Simulation summary

O/Al(110) with 6.7 O atoms nm⁻² adsorbed on the originally clean surface, 0.90 nm² cell
functional: RPBE//r²SCAN+rVV10
remark: a rebuilt layer, which a real surface needn't reach; r2SCAN+rVV10 missed its lab check on level shifts
work function: 4.37 eV
change in work function from the unmodified surface: 0.35 eV

organosilica glass (SiCOH) with Si:CH3 = 3:1 (model composition Si30C10O55H30), reaction Si-CH3 + HCl → Si-Cl + CH4 of one molecule with one Si-CH3 bond, mean over 3 typical bonds
functional: r²SCAN+rVV10
remark: barely checked against measurements; the glass is a bond-switching model; probably about 0.2 eV too low, to judge by coupled cluster on molecules
transition-state energy (relative to the free gas and the empty glass): 1.71 eV
activation barrier (from the molecule's lowest state beside the bond): 1.96 eV